First-principles data

Compound  Case  Method  Remark  XPS chemical shift of N 1s vs. N bonded to 3 H in NH3(g) (adsorbate-free surface work function added) [eV]
bare Ru(0001)  N atom (bonded to 2 H, and to 2 Ru of the surface) of intact adsorbed NH2, coverage 0.99 per nm²  RPBE ΔSCF on r2SCAN+rVV10 geometries  not checked against measurements  -2.60